Computed values

With HISS, we obtain for the (10-10) surface of Sc3Rh4Zn [R-3m] (5.1 Å film) a calculated bandgap energy of 0.00 eV.